Task: estimate the MACE-MPA-0 (machine-learned potential) result for tetragonal Fe3Co3Pt2Ni2 intermetallic [P4mm, tetragonal].
Answer: volume 12.4 Å³ per atom

Task: estimate the AM05 result for cubic TiCuNiGa intermetallic [F-43m, cubic].
Answer: volume 12.6 Å³ per atom

Task: estimate the rVV10 result for hexagonal zirconium sulfide ZrS2 [P63mc, hexagonal].
Answer: volume 23.4 Å³ per atom

Q: What does HSE06 give for Ta4Mo [R-3m]?
A: The volume is 17.5 Å³ per atom.